{"compound": "ZnAlON", "space_group": "Pmc21", "system": "(012) surface", "method": "r2SCAN+rVV10", "remark": "may be polar", "surface energy per unit area [J m-2]": 2.11}
{"compound": "(010)-oriented orthorhombic Ca4Bi6O13 surface", "space_group": "Amm2, #38", "method": "r2SCAN+rVV10", "surface energy per unit area [J m-2]": 0.51}
{"compound": "(10-1)-oriented monoclinic GeTeSe surface", "space_group": "P2_1/m, #11", "method": "r2SCAN+rVV10", "surface energy per unit area [J m-2]": 0.21}
{"compound": "(0001)-oriented trigonal CsSc(SO4)2 surface", "space_group": "P-3m1, #164", "method": "r2SCAN+rVV10", "surface energy per unit area [J m-2]": 0.32}
{"compound": "(112)-oriented tetragonal La2CuSb4 surface", "space_group": "P-4m2, #115", "method": "r2SCAN+rVV10", "surface energy per unit area [J m-2]": 0.94}
{"compound": "(001)-oriented tetragonal CuZn2AlS4 surface", "space_group": "I-42m, #121", "method": "DFT (r2SCAN)", "surface energy per unit area [J m-2]": 0.77}
{"compound": "icosahedral boron arsenide (B6As)", "system": "(01-12) face", "method": "r2SCAN+rVV10", "surface energy per unit area [J m-2]": 2.59}
{"compound": "(110)-oriented orthorhombic MgV2O5 surface", "space_group": "Cmcm, #63", "method": "r2SCAN+rVV10", "surface energy per unit area [J m-2]": 1.10}
{"compound": "(112)-oriented orthorhombic ZrNb3 surface", "space_group": "Immm, #71", "method": "DFT (r2SCAN)", "surface energy per unit area [J m-2]": 1.93}
{"compound": "Sc6Ni16Ge7", "space_group": "Fm-3m", "system": "(100) surface", "method": "DFT (r2SCAN)", "surface energy per unit area [J m-2]": 1.86}
{"compound": "MgCdTe2", "space_group": "R3m", "system": "(01-15) surface", "method": "r2SCAN+rVV10", "remark": "may be polar", "surface energy per unit area [J m-2]": 0.55}
{"compound": "K3Tb(PO4)2", "space_group": "P21/m", "system": "(111) surface", "method": "DFT (r2SCAN)", "surface energy per unit area [J m-2]": 0.59}
{"compound": "(100)-oriented orthorhombic Sc2Te surface", "space_group": "Pnma, #62", "method": "r2SCAN+rVV10", "surface energy per unit area [J m-2]": 0.99}
{"compound": "(11-24)-oriented hexagonal ZrAgZn surface", "space_group": "P6_3/mmc, #194", "method": "DFT (r2SCAN)", "surface energy per unit area [J m-2]": 1.50}
{"compound": "(11-1)-oriented monoclinic ThTa2O7 surface", "space_group": "C2/m, #12", "method": "DFT (r2SCAN)", "surface energy per unit area [J m-2]": 0.99}
{"compound": "(32-51)-oriented rhombohedral W6Mo surface", "space_group": "R-3, #148", "method": "DFT (r2SCAN)", "surface energy per unit area [J m-2]": 3.72}
{"compound": "Pd3S2", "space_group": "R32", "system": "(01-12) surface", "method": "DFT (r2SCAN)", "surface energy per unit area [J m-2]": 0.62}
{"compound": "(110)-oriented monoclinic LiTi3O6 surface", "space_group": "C2/m, #12", "method": "DFT (r2SCAN)", "surface energy per unit area [J m-2]": 0.86}
{"compound": "(103)-oriented tetragonal La4310 surface", "method": "DFT (r2SCAN)", "surface energy per unit area [J m-2]": 1.38}
{"compound": "Cs6BaCl8", "space_group": "Fm-3m", "system": "(311) surface", "method": "DFT (r2SCAN)", "surface energy per unit area [J m-2]": 0.20}
{"compound": "(20-21)-oriented MoFe2 Laves phase surface", "space_group": "P6_3/mmc, #194", "method": "DFT (r2SCAN)", "surface energy per unit area [J m-2]": 2.74}
{"compound": "(213)-oriented tetragonal AgPN2 surface", "space_group": "I-42d, #122", "method": "DFT (r2SCAN)", "remark": "may be polar", "surface energy per unit area [J m-2]": 1.64}
{"compound": "TiVAl2", "space_group": "P4/mmm", "system": "(110) surface", "method": "DFT (r2SCAN)", "surface energy per unit area [J m-2]": 1.78}
{"compound": "monoclinic K2WO4 (dipotassium tungstate)", "space_group": "C2/m, #12", "system": "(11-1) face", "method": "r2SCAN+U", "surface energy per unit area [J m-2]": 0.28}
{"compound": "(11-1)-oriented monoclinic Ti3Ni4P4 surface", "space_group": "Pm, #6", "system": "without spin polarization", "method": "DFT (r2SCAN)", "surface energy per unit area [J m-2]": 1.80}
{"compound": "Ca2NiWO6", "space_group": "P21/c", "system": "(111) surface", "method": "r2SCAN+U", "surface energy per unit area [J m-2]": 1.23}
{"compound": "(211)-oriented tetragonal silver indium sulfide surface", "method": "r2SCAN+rVV10", "surface energy per unit area [J m-2]": 0.68}
{"compound": "(310)-oriented tetragonal HfZr4C4 surface", "space_group": "I4/m, #87", "method": "DFT (r2SCAN)", "surface energy per unit area [J m-2]": 1.90}
{"compound": "(112)-oriented orthorhombic Na2HgPb surface", "space_group": "Cmcm, #63", "method": "r2SCAN+rVV10", "surface energy per unit area [J m-2]": 0.48}
{"compound": "La6Ga11TaO28", "space_group": "C2", "system": "(11-1) surface", "method": "DFT (r2SCAN)", "remark": "perhaps lowered by a distortion", "surface energy per unit area [J m-2]": 1.25}
{"compound": "(201)-oriented orthorhombic HfNb3C4 surface", "space_group": "Cmmm, #65", "method": "DFT (r2SCAN)", "surface energy per unit area [J m-2]": 1.66}
{"compound": "(10-12)-oriented hexagonal Ba3(BO3)As surface", "space_group": "P6_3/mmc, #194", "method": "r2SCAN+rVV10", "remark": "may be polar", "surface energy per unit area [J m-2]": 1.23}